Q: What does HSE06 hybrid DFT give for interstitial O near the interface of amorphous HfO2 on amorphous InGa3Zn2O8 (0.7 Å into the amorphous HfO2 from interface 1, bonded to 1 O at charge +2, bonded to 2 Hf + 2 Zn at charge -2) (remark: one site in one model; a metastable level; includes a wider rearrangement of the stack; this method missed its lab check)?
A: The (-1/-2) charge transition level above the a-InGa₃Zn₂O₈ VBM is 1.54 eV, the E_C − E_t (-1/-2, a-InGa₃Zn₂O₈) is 1.32 eV, the (-1/-2) charge transition level above the a-HfO₂ VBM is 0.99 eV and the E_C − E_t (-1/-2, a-HfO₂) is 4.57 eV.

Task: estimate the HISS result for Mo replacing Al near the interface of an amorphous Al₂O₃ layer on amorphous InGa₃Zn₂O₈ (layer: amorphous InGa₃Zn₂O₈, distance from interface 1: 0.0 Å, bonded atoms: 5 O) (remark: one site in one model).
Answer: (+3/+2) charge transition level above the a-InGa₃Zn₂O₈ VBM 1.45 eV and (+2/+1) charge transition level above the a-InGa₃Zn₂O₈ VBM 2.74 eV